Computed values

MgHg₂ZnTe₄ (space group #156); PET-OMAD-S (machine-learned potential); G_VRH 12.19 GPa; Hill-averaged Young's modulus 33.21 GPa; C11 57.28 GPa; C12 35.67 GPa; C13 25.16 GPa; C33 74.16 GPa
MgNbCo2 (space group Fm-3m); PET-OMat-S (machine-learned potential); G_VRH 71.85 GPa; Hill-averaged Young's modulus 186.1 GPa; C11 225.9 GPa; C12 114.5 GPa; C44 85.17 GPa; polycrystalline Poisson's ratio ν (Hill average) 0.295
RhAl (space group #198); r2SCAN meta-GGA; G_VRH 90.23 GPa; Hill-averaged Young's modulus 234.6 GPa; C11 311.1 GPa; C12 137.7 GPa; C44 92.65 GPa; polycrystalline Poisson's ratio ν (Hill average) 0.300
Nb3AlN (space group Cmcm), on the lattice of Nb3GaN; PET-MAD-S 1.6 (machine-learned potential); G_VRH 108.3 GPa; Hill-averaged Young's modulus 276.7 GPa; polycrystalline Poisson's ratio ν (Hill average) 0.277; polycrystalline longitudinal elastic wave velocity vl 6.909 km s⁻¹; vt (polycrystal) 3.838 km s⁻¹; Debye characteristic temperature from elastic data 522.7 K
Cd₃HgSeS₃ (space group #46); MACE-MPA-0 (machine-learned potential); G_VRH 13.87 GPa; Hill-averaged Young's modulus 37.89 GPa; ω_max(Γ) of the simulation cell 270.3 1/cm; energy relative to the Amm2 ordering 1.522 meV/atom; polycrystalline Poisson's ratio ν (Hill average) 0.366; polycrystalline longitudinal elastic wave velocity vl 3.487 km s⁻¹
Ru₂NiSnSi₂ (space group #123), same cell size and shape as Ru₂NiGeSi₂; DFT (PBEsol) (remark: doubtful: a control may not isolate what it is meant to, or may not be quite as described); G_VRH 92.04 GPa; Hill-averaged Young's modulus 250.9 GPa; C11 433.6 GPa; C12 205.8 GPa; C13 254.7 GPa; C33 460.6 GPa
Sc₆Te₂S (space group #12); PET-OMat-S (machine-learned potential); G_VRH 40.13 GPa; Hill-averaged Young's modulus 101.7 GPa; polycrystalline Poisson's ratio ν (Hill average) 0.267; polycrystalline longitudinal elastic wave velocity vl 5.235 km s⁻¹; vt (polycrystal) 2.950 km s⁻¹; Debye characteristic temperature from elastic data 347.2 K
Ti₄Ge₃O (space group #65); MACE-MPA-0 (machine-learned potential) (remark: doubtful: it relaxed to a cell whose proportions differ from the given one's by over 8%); G_VRH 21.98 GPa; Hill-averaged Young's modulus 61.78 GPa; polycrystalline Poisson's ratio ν (Hill average) 0.406; polycrystalline longitudinal elastic wave velocity vl 4.938 km s⁻¹; vt (polycrystal) 1.966 km s⁻¹; Debye characteristic temperature from elastic data 265.8 K
CuPtO₃ (space group #65); MACE-MPA-0 (machine-learned potential); G_VRH 39.79 GPa; Hill-averaged Young's modulus 109.1 GPa; polycrystalline Poisson's ratio ν (Hill average) 0.371; polycrystalline longitudinal elastic wave velocity vl 4.598 km s⁻¹; vt (polycrystal) 2.084 km s⁻¹; Debye characteristic temperature from elastic data 313.5 K
Cr₂Mo₅ (space group #12); MACE-MPA-0 (machine-learned potential); G_VRH 104.7 GPa; Hill-averaged Young's modulus 279.5 GPa; polycrystalline Poisson's ratio ν (Hill average) 0.335; polycrystalline longitudinal elastic wave velocity vl 6.686 km s⁻¹; vt (polycrystal) 3.328 km s⁻¹; Debye characteristic temperature from elastic data 454.3 K
ZrSn₂Te₆ (space group #164); r2SCAN+D3(BJ); G_VRH 13.92 GPa; Hill-averaged Young's modulus 35.54 GPa; C11 73.88 GPa; C12 23.51 GPa; C13 13.77 GPa; C33 25.31 GPa
Sr₂Ag₄Si₃ (space group #119); PET-OMat-S (machine-learned potential); G_VRH 25.43 GPa; Hill-averaged Young's modulus 66.69 GPa; C11 100.7 GPa; C12 33.57 GPa; C13 39.61 GPa; C33 102.6 GPa
EuCu (space group #194); SevenNet-l3i5 (machine-learned potential); G_VRH 7.48 GPa; Hill-averaged Young's modulus 20.23 GPa; C11 59.84 GPa; C12 38.49 GPa; C13 12.91 GPa; C33 16.37 GPa
Hf3VCo2Ge3 (space group Amm2); SevenNet-0 (machine-learned potential); G_VRH 42.40 GPa; Hill-averaged Young's modulus 117.1 GPa; polycrystalline Poisson's ratio ν (Hill average) 0.381; polycrystalline longitudinal elastic wave velocity vl 4.518 km s⁻¹; vt (polycrystal) 1.980 km s⁻¹; Debye characteristic temperature from elastic data 265.6 K
K2MnFCl4 (space group P4/mmm); SevenNet-0 (machine-learned potential); G_VRH 9.26 GPa; Hill-averaged Young's modulus 23.84 GPa; C11 30.97 GPa; C12 6.26 GPa; C13 13.40 GPa; C33 46.38 GPa
HgBe₇S₅Se₃ (space group #156); SevenNet-0 (machine-learned potential); G_VRH 34.81 GPa; Hill-averaged Young's modulus 89.36 GPa; C11 111.3 GPa; C12 45.17 GPa; C13 39.87 GPa; C33 150.2 GPa
CdSn₄Se₅ (space group #87); PET-OMAD-S (machine-learned potential); G_VRH 20.50 GPa; Hill-averaged Young's modulus 54.60 GPa; C11 105.8 GPa; C12 40.68 GPa; C13 18.29 GPa; C33 121.5 GPa
HfGeO₄ (space group #65); r2SCAN meta-GGA; G_VRH 125.7 GPa; Hill-averaged Young's modulus 321.5 GPa; polycrystalline Poisson's ratio ν (Hill average) 0.278; polycrystalline longitudinal elastic wave velocity vl 7.153 km s⁻¹; vt (polycrystal) 3.964 km s⁻¹
YIn2AlN4 (space group P4/mmm); DFT (PBEsol); G_VRH 118.2 GPa; Hill-averaged Young's modulus 291.4 GPa; C11 315.1 GPa; C12 116.9 GPa; C13 115.3 GPa
SrN₆ (space group #70); r2SCAN meta-GGA; G_VRH 19.03 GPa; Hill-averaged Young's modulus 49.74 GPa; polycrystalline Poisson's ratio ν (Hill average) 0.307; polycrystalline longitudinal elastic wave velocity vl 4.999 km s⁻¹; vt (polycrystal) 2.638 km s⁻¹
Mo₃Pd (space group #223); SevenNet-0 (machine-learned potential); G_VRH 50.18 GPa; Hill-averaged Young's modulus 141.3 GPa; C11 440.6 GPa; C12 164.6 GPa; C44 21.39 GPa; polycrystalline Poisson's ratio ν (Hill average) 0.408
Ga₃VO₇ (space group #160); PET-MAD-S 1.6 (machine-learned potential); G_VRH 56.32 GPa; Hill-averaged Young's modulus 149.8 GPa; C11 206.4 GPa; C12 100.0 GPa; C13 119.6 GPa; C33 242.1 GPa
W2Ir3Ru3 (space group P-3m1); MACE-MPA-0 (machine-learned potential); G_VRH 197.2 GPa; Hill-averaged Young's modulus 505.0 GPa; C11 673.8 GPa; C12 232.4 GPa; C13 240.3 GPa; C33 681.2 GPa
InPbIO₆ (space group #149); MACE-MPA-0 (machine-learned potential); G_VRH 34.00 GPa; Hill-averaged Young's modulus 88.10 GPa; C11 157.4 GPa; C12 83.34 GPa; C13 35.62 GPa; C33 81.08 GPa
Ti3Ru5Al2 (space group P4/mmm); SevenNet-0 (machine-learned potential); G_VRH 64.97 GPa; Hill-averaged Young's modulus 177.0 GPa; C11 304.0 GPa; C12 165.7 GPa; C13 172.7 GPa; C33 296.8 GPa
YInHf₂O₇ (space group #74); DFT (PBEsol); G_VRH 82.28 GPa; Hill-averaged Young's modulus 212.9 GPa; polycrystalline Poisson's ratio ν (Hill average) 0.294; polycrystalline longitudinal elastic wave velocity vl 5.925 km s⁻¹; vt (polycrystal) 3.202 km s⁻¹
CoCu₂Al₄ (space group #12); MACE-MPA-0 (machine-learned potential); G_VRH 37.80 GPa; Hill-averaged Young's modulus 102.3 GPa; polycrystalline Poisson's ratio ν (Hill average) 0.353; polycrystalline longitudinal elastic wave velocity vl 5.664 km s⁻¹; vt (polycrystal) 2.701 km s⁻¹; Debye characteristic temperature from elastic data 380.2 K
CoPt₆Fe₅ (space group #65); PET-OMat-S (machine-learned potential); G_VRH 85.90 GPa; Hill-averaged Young's modulus 224.5 GPa; polycrystalline Poisson's ratio ν (Hill average) 0.307; polycrystalline longitudinal elastic wave velocity vl 4.532 km s⁻¹; vt (polycrystal) 2.393 km s⁻¹; Debye characteristic temperature from elastic data 331.1 K
Mg2GeO4 (space group P-3m1); SevenNet-l3i5+D3(BJ) (machine-learned potential); G_VRH 64.74 GPa; Hill-averaged Young's modulus 163.7 GPa; C11 176.2 GPa; C12 70.97 GPa; C13 63.26 GPa; C33 326.0 GPa; vs lab value: Mg2GeO4 (spinel, Fd-3m): shear modulus = 110 GPa (single crystal, 298 K)
In₃GaAs₂Sb₂ (space group #25); DFT (PBEsol); G_VRH 24.64 GPa; Hill-averaged Young's modulus 63.59 GPa; polycrystalline Poisson's ratio ν (Hill average) 0.290; Vickers hardness (empirical model) 3.721 GPa; polycrystalline longitudinal elastic wave velocity vl 3.855 km s⁻¹; vt (polycrystal) 2.095 km s⁻¹
Co₃Ni₃Sn₂ (space group #6); MACE-MPA-0 (machine-learned potential); G_VRH 56.56 GPa; Hill-averaged Young's modulus 152.1 GPa; polycrystalline Poisson's ratio ν (Hill average) 0.345; polycrystalline longitudinal elastic wave velocity vl 5.037 km s⁻¹; vt (polycrystal) 2.450 km s⁻¹; Debye characteristic temperature from elastic data 348.5 K
AgCuHgPbS₄ (space group #82); PET-OMAD-S (machine-learned potential); G_VRH 15.91 GPa; Hill-averaged Young's modulus 43.86 GPa; C11 73.33 GPa; C12 55.22 GPa; C13 54.38 GPa; C33 68.63 GPa